Calculated properties

## Co1 Na2 Se2 [Ibam, no. 72]
r²SCAN results
remark: without LO-TO splitting
highest optical phonon frequency at Γ: 247 cm⁻¹

## Ba1 F6 Mg1 Ni1 [P-31c, no. 163]
r2SCAN+U results
remark: without LO-TO splitting
highest optical phonon frequency at Γ: 528 cm⁻¹

## Br3 Mo1 [P6_3/mcm, no. 193]
r2SCAN+U+rVV10 results
remark: without LO-TO splitting
highest optical phonon frequency at Γ: 259 cm⁻¹

## Ba2 O1 Se3 Zr1 [Immm, no. 71]
r2SCAN+rVV10 results
remark: has imaginary modes; without LO-TO splitting
highest optical phonon frequency at Γ: 261 cm⁻¹